First-principles data

hcp Ru (P63/mmc), (10-10) surface, 11.7 Å film | LDA (VWN) (remark: doubtful: it includes the strain energy of another functional's geometry) | surface energy 3.56 J/m²
ScAlO3 (R-3), (11-20) surface, film thickness 7.6 Å | rigid-ion Morse (force field) | surface energy 2.05 J/m²